{"compound": "Ga₄P₂NAs", "space_group": "Pm, no. 6", "method": "PBE", "density of states N(E) averaged over approximately EF ± 0.4 eV [states/eV per atom]": 0.028, "ΔE_mix vs. Pmm2 Ga₄P₃As and Pmm2 Ga₄N₃As [meV atom⁻¹]": 68.44}
{"compound": "(100) Li₂Mg surface", "space_group": "Cmcm, no. 63", "system": "9.8 Å slab", "method": "PBEsol", "density of states N(E) averaged over approximately EF ± 0.4 eV [states/eV per atom]": 0.536}
{"compound": "PbSi₅", "space_group": "P3m1, no. 156", "method": "PBE", "density of states N(E) averaged over approximately EF ± 0.4 eV [states/eV per atom]": 0.151}
{"compound": "ordered Zr₀.₅Ti₀.₅N", "space_group": "P4/mmm, no. 123", "system": "neutral vacancy on the N sublattice (V_N) (next to 4 Ti and 2 Zr), biaxial ε∥ = +1.5% on (001), 32 atoms/cell", "method": "PBEsol", "density of states N(E) averaged over approximately EF ± 0.4 eV [states/eV per atom]": 0.411}
{"compound": "A15 V3Ge", "space_group": "Pm-3n", "system": "In substituting for Ge, 1 in 8", "method": "PBEsol", "remark": "doubtful", "density of states N(E) averaged over approximately EF ± 0.4 eV [states/eV per atom]": 1.158}
{"compound": "In3AsSb2", "space_group": "P3m1", "method": "PBEsol", "remark": "doubtful", "density of states N(E) averaged over approximately EF ± 0.4 eV [states/eV per atom]": 0.057}
{"compound": "Ti₄C₃N", "space_group": "Pm3̄m, no. 221", "system": "neutral vacancy on the Ti sublattice (V_Ti) (next to 4 C and 2 N), supercell of 32 atoms", "method": "PBEsol", "density of states N(E) averaged over approximately EF ± 0.4 eV [states/eV per atom]": 0.211}
{"compound": "Ti₄NbN₅", "space_group": "C2/m, no. 12", "system": "neutral vacancy on the N sublattice (V_N) (next to 1 Nb and 5 Ti), supercell of 30 atoms", "method": "r2SCAN", "density of states N(E) averaged over approximately EF ± 0.4 eV [states/eV per atom]": 0.425}